First-principles data

At the rev-vdW-DF2 level, the reaction Ru(hfac)2(CO)2* → Ru(CF3C(O)CC(CF3)O)(hfac)(CO)2* + H* on Ru(0001) precovered with 3.8 CO per nm² (1.59 nm² cell, hfac: hexafluoroacetylacetonate) (remark: the barrier may be too high, as the path starts above the reactants' lowest state) shows a C-H bond length in the transition state (breaking bond) of 1.68 Å, a transition-state imaginary-mode wavenumber with immobile slab atoms, sign dropped of 910 cm-1, a q_ads(TS), net Bader charge of -1.81 e and a ZPE correction to E_a,fwd of -0.19 eV.
According to G0W0@ωB97X-D3(BJ)//ωB97X-D3(BJ), gaseous FeCpCl(CO) (name: carbonylchloro(cyclopentadienyl)iron) (remark: not checked against measurements; a ground state's spin is unsure) has an ionisation energy of occupied level 25, counted from the highest, degenerate levels grouped of 23.0 eV, an ionisation energy of occupied level 26, counted from the highest, degenerate levels grouped of 23.3 eV, an ionisation energy of occupied level 27, counted from the highest, degenerate levels grouped of 27.8 eV and an ionisation energy of occupied level 28, counted from the highest, degenerate levels grouped of 35.5 eV.
According to HSE06 on r2SCAN+rVV10 geometries, wurtzite GaN with Cr on 25% of the cation sites (stress-free, one quasi-random Ga36Cr12N48 cell, uniform polarization reversal through the layered hexagonal structure) (remark: a structure has almost no gap, so the k-mesh may be too coarse; an electronic state is unsure) has a theoretical E_g (at the transition state) of 1.53 eV.
According to HSE06 on r2SCAN geometries, cubic SrTiO3 (Pm-3m) with Y on 6.25% of the Sr sites (1.0×10²¹ cm⁻³) (periodic array of neutral dopants, at the undoped r2SCAN lattice, no spin-orbit coupling) (remark: not checked against measurements; forms that distort the whole host were lower) has a Fermi level referenced to the CBM in the charged, jellium-compensated undoped cell with as many conduction electrons of 0.178 eV.
According to DD-RSH-CAM, Ir on In's site in InAl7N8 (Cm) (an ordered alloy) has a nearest-neighbor Ir-N distance (charge state -1) of 2.10 Å, an off-centre displacement of the Ir atom at charge -1 of 0.13 Å, a nearest-neighbor Ir-N distance (charge state -2) of 2.01 Å and an off-centre displacement of the Ir atom at charge -2 of 0.46 Å.
At the r2SCAN on HSE06 geometries level, an indium vacancy neighboring zirconium substituting for indium in cubic indium oxide (charge -1, spin 1/2, on the In site with 6 O at a mean 2.18 Å and the In site with 6 O at a mean 2.19 Å, about C1 symmetry, nucleus: In with 6 O at 2.10 to 2.27 Å, 2.22 Å from the atom with the most spin) (remark: this charge is never the stable one; the sign means little, as η is near 1) shows a NQCC of ¹¹⁵In of 172 MHz.
At the RPBE on rescaled r2SCAN geometries level, N at a vacancy trap on the Al sublattice of Ni2Al3 (P-3m1) (lowest in energy of the symmetry-distinct Al sites) (remark: not checked against measurements; the lowest interstitial has a host atom off its site, which may take a high barrier to reach; in the undisturbed crystal it would dissolve less, bind to vacancies more strongly and perhaps move faster; includes the vacancy's move to another kind of site) shows a common logarithm of the vacancy content per matrix atom that puts half of the N in N–vacancy complexes at 100 °C of -10.5, a common logarithm of the vacancy content per matrix atom that puts half of the N in N–vacancy complexes at 400 °C of -5.7 and a common logarithm of the vacancy content per matrix atom that puts half of the N in N–vacancy complexes at 800 °C of -3.4.
At the r²SCAN level, Ga at an Ti site in a-Ti38B25N37 (mean value over the sites sampled) (remark: not checked against measurements; a learned potential made the glass; some hops end in hardly any well; sites were chosen for an easy hop of the host's atom) shows a barrier to jump into a neighbouring Ti vacancy of 0.58 eV and an activation energy of the vacancy hop relative to that of Ti itself (difference in barriers minus vacancy binding) of -0.73 eV.
According to r2SCAN on HSE06 geometries, niobium substituting for hafnium neighboring magnesium substituting for hafnium in m-hafnium oxide (charge -2, spin 1/2, about C1 symmetry, nucleus: Mg with 6 O at 2.05 to 2.28 Å, part of the defect, 3.78 Å from the atom with the most spin) (remark: the isotropic part lacks core polarization) has a ²⁵Mg Fermi contact term a_iso of -1.03 MHz and an anisotropic ²⁵Mg hyperfine coupling constant b (A∥ = a + 2b) of -0.14 MHz.
According to RPBE + transition-state theory with r2SCAN vibrations, tungsten disilicide (I4/mmm) (Si excess of 0.2 at.%) (remark: the same calculation in r2SCAN missed its lab check on diffusion in compounds; a lower path may exist; may not be converged with the cell's size) has an Arrhenius activation energy of the c-axis mass-transport diffusion coefficient of W (not the tracer coefficient) at 300 °C of 7.07 eV, a log10 of the mass-transport (non-tracer) diffusion coefficient of W along the c axis in cm²/s at 100 °C of -95.2, a log10 of the mass-transport (non-tracer) diffusion coefficient of W along the c axis in cm²/s at 300 °C of -61.9 and a log10 of the mass-transport (non-tracer) diffusion coefficient of W along the c axis in cm²/s at 400 °C of -52.7.
At the DFT-LDA level, a bilayer of SnSSe (Se-Sn-S from the bottom) on SnSe2 in AbC CaB stacking (sites lettered from the bottom, anions in capitals, strained to a common lattice) (remark: not checked against measurements) shows a stacking energy relative to AbC AbC of 96.25 meV per unit cell, a vertical distance between the nearest atomic planes of adjacent layers of 3.671 Å and a dipole potential step (upper vacuum relative to lower vacuum) of -278.9 mV.
At the r2SCAN+rVV10 level, the etch step *Zn + *OH + HF(g) + HF(g) → *Zn-F + HF(g) + H2O(g) (HF turning OH into H2O, with a second HF as the proton's relay) on hydroxylated wurtzite ZnO(10-10), with 3.0 terminal OH, 3.0 bridging OH and 3.0 H2O per nm² (in-plane cell area of 1.34 nm²) (remark: the saddle covers only a later part of the step; so low a frequency is only rough) shows a lower limit on the imaginary-mode frequency ν_i at the saddle point of 88 cm-1.
According to PBEsol on r2SCAN geometries, Ta on Si's site in TiSi (Pnma) (remark: not checked against measurements) has a Ta impurity formation energy, referenced to bulk Ta and bulk Si of 3.56 eV.
At the r2SCAN+rVV10 level, a shorted capacitor of polar (Pca21) Hf0.5Zr0.5O2 (001) between Si-ended CoSi2(001) electrodes (8 cation planes thick, ordered alloy, fluorite-type CoSi2 strained to fit the film, abrupt single-domain model, polarization counted from cubic fluorite, with 1 O added for each outermost cation at its top interface, polarized away from the top interface) (remark: not checked against measurements; the electrode is strained by up to 5.1%) shows a change in conduction band offset at the top electrode relative to the stoichiometric interface of -0.14 eV.
At the binary-encounter-Bethe (BEB) theory on G0W0 levels//ωB97X-D3(BJ) level, gaseous P(NHMe)3 (name: tris(methylamino)phosphine) (remark: not checked against measurements) shows a total ionization cross section at an incident electron energy of 10 eV of 0.591 Å², a total ionization cross section at an incident electron energy of 12 eV of 1.66 Å², a total ionization cross section at an incident electron energy of 15 eV of 3.67 Å², a total ionization cross section at an incident electron energy of 20 eV of 8.20 Å², a total ionization cross section at an incident electron energy of 30 eV of 14.7 Å² and a total ionization cross section at an incident electron energy of 50 eV of 20.1 Å².
According to GGA-PBEsol, randomly placed Zr atoms on Al sites in CuAl2 (I4/mcm) (6.2 per 100 lattice sites, or 9% of the Al sites) (remark: many defects may have changed form on relaxing; not fully relaxed) has a volumetric mass density of 4.84 g/cc and a relative volume difference from the pristine crystal with the same number of sites (uncertain by 0.5 percentage points or more) of 2.3 %.
According to HSE06//r2SCAN+rVV10, the removal of one surface atom as AlF3(g) on fluorinated (0001)-oriented α-phase Al2O3 with 15.3 bridging F nm⁻², loaded with 5.8 HF nm⁻² (cell area 1.37 nm²) (remark: not checked against measurements; a rebuilt layer, which a real surface needn't reach; an upper bound) has a removal energy at the easiest site found, with any ligands taken from the surface of 3.55 eV.
According to transition-state theory on r2SCAN+rVV10, the reaction Hf-O + CH3OH → Hf-OCH3 + H-O of one molecule with one Hf-O bond in amorphous HfSiO4 (at one 2 Å bond picked for a low transition state, with the attacked Hf bonded to 6 O, and the leaving O to 1 Si and 1 Hf at an angle of 164° to the bond) (remark: not checked against measurements; a learned potential made the glass; other bonds change too; the search is unsure in glasses with a metal; includes the molecule's move from another atom, where it may react more easily; no tunnelling or back reaction) has a log10 of the first-order rate constant in s⁻¹ at 400 °C for a molecule adjacent to the bond of 11.1 and a log10 of the first-order rate constant in s⁻¹ at 900 °C for a molecule adjacent to the bond of 12.0.
According to LAK on r2SCAN geometries, substitutionally Ga-doped w-CdS (P6₃mc), Ga_Cd at 1.39% site fraction of the Cd sublattice, 2.8×10²⁰ cm⁻³ (periodically arranged neutral impurities, cell dimensions from r2SCAN+rVV10 for the undoped crystal, no spin-orbit interaction) (remark: not checked against measurements) has an E_F − E_C (rigid-band approximation, undoped host at the same electron concentration) of 0.625 eV and a N(E_F) of the undoped host with rigid bands filled to the same electron concentration of 8.5e+20 per eV per cm³.
According to ωB97M-V/SMD//B3LYP-D4 with 12 explicit outer waters, [Co(C2H7O7P2)(H2O)4]²⁺ in aqueous solution (octahedral, singlet, ligand bound by 2 phosphoryl O, protonated at alcohol O and phosphoryl O ×3; ligand, in any protonation state: 1-hydroxyethane-1,1-diphosphonate) (remark: a species may have a lower form) has a total intrinsic atomic orbital (IAO) charge on the outer waters of 0.92 e.
According to r2SCAN+rVV10, 4-layer GaSe in the AbbA-BaaB-AccA-CaaC stacking order (bottom-up stacking notation, uppercase anions) has a lattice parameter fixed to that of the isolated monolayer of 3.751 Å.
According to r²SCAN, Co diffusion along the Σ19 (331)[1-10] symmetric tilt grain boundary in fcc Cu (remark: this method missed its lab check) has a relative energy of substitutional Co, referenced to the most stable Co state there of 0.00 eV, an energy of the Co–vacancy complex on Cu sites above the most stable Co configuration there of 0.84 eV and an energy difference between the Co interstitial or interstitialcy and the most stable state of Co there of 0.80 eV.
At the rev-vdW-DF2 level, the band of the O-H stretch of OH bonded to La and Si (one mode per cell) at the reacting site after the step La-O-H* + HfCl4 → La-O-HfCl3* + HCl (earlier: LaCp3 binds at O-H and loses Cp as CpH, then H2O replaces the grafted group's Cp with OH, releasing CpH (twice)) on (101) surface of α-cristobalite SiO2 with 4.9 Q³ silanols/nm² (simulation cell of 1.6 nm²) (remark: such values missed their lab check in r2SCAN+rVV10; the product may have lower forms) shows a harmonic normal-mode frequency of 3644 cm-1.
According to ωB97M-V/SMD//B3LYP-D4, the third transition state in the aqueous cleavage of the Si-N bond of Si(OSi(OH)3)(OH)2-NHSiH3 (a cluster model of nitride with silica on it) by OH⁻ with N(CH3)4⁺ (3 further explicit waters, etchant at 1 mol/L, its parts already together, associative path; at this point: Si-N breaks) has a Wiberg bond index of the Si–N bond to the leaving group of 0.19, an intrinsic atomic orbital (IAO) charge on the Si center of 1.89 e and an IAO charge on the leaving N of -0.97 e.
At the r2SCAN+rVV10 level, the reaction Pt(MeCp)Me3 → C9H15Pt* + H* (dissociative adsorption) on Pt(111)-p(2×2)-O with 0.25 ML O in fcc hollow sites (surface supercell of 1.07 nm²) (remark: its electronic state is in doubt) shows a difference in zero-point energy between the transition state and the adsorbed state of -0.15 eV, a ZPE correction to the transition state energy, referenced to the separated reactants of -0.15 eV, a ΔE_ZPE of adsorption, prior to reaction of 0.00 eV and a ZPE(product) − ZPE(separated reactants) of -0.13 eV.
According to r2SCAN+rVV10, an O vacancy near the interface of SiO2 on both polar faces of 4H-SiC (3.5 Å into the amorphous SiO2 from interface 1, the Si face, (0001), of 4H-SiC against SiO2, total charge 0, reaction: Si-Si + a free H atom → Si• + H-Si, or a bridge of H) (remark: one path at one site in one model; the start is hardly a minimum; the reactants have a lower arrangement; not checked against measurements) has a barrier for the forward reaction of 0.00 eV.
According to r2SCAN on HSE06 geometries, yttrium substituting for hafnium neighboring gallium substituting for hafnium in ordered Hf0.5Zr0.5O2 (Pc) (polar orthorhombic phase, Hf and Zr in alternate (001) planes, charge -1, spin 1/2, about C1 symmetry, nucleus: Ga with 6 O at 1.95 to 2.10 Å, part of the defect, 1.95 Å from the atom with the most spin) (remark: a lower, rearranged state exists; the sign means little, as η is near 1) has a ⁶⁹Ga quadrupole coupling constant of -13.8 MHz.
At the r2SCAN on PBEsol geometries level, carbon atoms inserted at random interstitial positions in Ru2Al3 (I4/mmm) (N_defects/N_sites = 6.0/100) shows an approximate relative contribution of aluminum to the PDOS at E_F of 9 %, an approximate relative contribution of ruthenium to the PDOS at E_F of 79 % and an approximate relative contribution of carbon to the PDOS at E_F of 12 %.
According to HSE, silver substituting for lithium in LiNbO3-type lithium tantalate (remark: a charge may not be stable) has a ZPL of the conduction-band-to-defect transition (initial charge state +1) of 3.76 eV, a relaxation energy for electron capture in charge state +1 of 1.47 eV, an average phonon energy ⟨ħω⟩ for electron trapping at a defect of charge +1 of 57 meV, a HR factor S, lower limit (e⁻ capture, charge state +1) of 25.7, a classical CC-diagram barrier to nonradiative electron trapping by a defect of charge +1 of 0.90 eV and an emission peak energy for radiative electron capture in charge state +1 of 2.30 eV.
At the RPBE//rev-vdW-DF2 level, the reaction Si2H6* → 2 SiH3* on Si-terminated C54-TiSi2(111) precovered with 1.7 C6H6 per nm² (1.82 nm² cell) (remark: not checked against measurements; an adsorbed state may be short-lived; it may split as it lands) shows a reaction energy E_rxn, non-interacting separate adsorbates of -0.17 eV.
At the r2SCAN+rVV10 level, the reaction O-H* + Ti(NMe2)4 → O-Ti(NMe2)3* + HNMe2 (first ligand exchange) on hydroxylated m-ZrO2(001) with 7.5 bridging OH per nm² (simulation cell of area 1.07 nm²) shows a vacuum-referenced highest occupied level of the unreacted slab of -7.09 eV, a position of the initial slab's lowest empty electronic state relative to E_vac of -2.70 eV, a vacuum-referenced highest occupied level of the reacted slab once any volatile product has desorbed of -4.95 eV and an E_LUMO of the reacted slab vs. vacuum (any gas-phase product removed) of -2.26 eV.
According to LAK ΔSCF on r2SCAN geometries, the O atom (of those within 4 Å) whose 1s level changes most at an O vacancy holding one H (charge +1) in amorphous phase of In-Ga-Zn-O with 1:4:1 cation stoichiometry (remark: not checked against measurements; a learned potential made the glass; some sites include a lasting rearrangement of the glass) has a 1σ of the O 1s CLS (N = 24 sites) of 0.48 eV.